| compound | case | theory | remark | result |
|---|---|---|---|---|
| gas-phase dissociative electron attachment e⁻ + nHexNH2 → CH3CH2CH2CH2CH2CH2 + NH2⁻ | parent molecule: hexylamine | B2GP-PLYP-D3(BJ)//ωB97X-D3(BJ) | not checked against measurements | thermochemical threshold at 0 K 2.88 eV |
| (110) surface of molybdenum with a 2×1 superstructure of oxygen in threefold hollows at half-monolayer coverage | C atom (in C3H7Cl2Si; bonded to 2 H, C and Si) of reacted Si(nPr)Cl3 (split into C3H7Cl2Si (on O) and Cl (on Mo)), θ = 0.89 nm⁻² | RPBE ΔSCF on r2SCAN+rVV10 geometries | not checked against measurements; other products may be lower | core-level C 1s binding-energy shift (relative to C bonded to 2 H, C and Si in gaseous Si(nPr)Cl3, after adding the adsorbate-free surface's work function) -1.10 eV |